Computed values

In$_5$La$_6$Sb (Immm) by r2SCAN meta-GGA → volume 30.7 Å³ per atom